Simulation summary

| crystal | method | remark | d_min(P–Al), adsorbate P to surface Al [angstrom] | adsorbate F–P bond length [angstrom] |
|---|---|---|---|---|
| PF2 adspecies on the Al termination of Ni2Al3(10-11) | rev-vdW-DF2 | some starts fell apart, so it may be short-lived | 2.40 | 1.62 |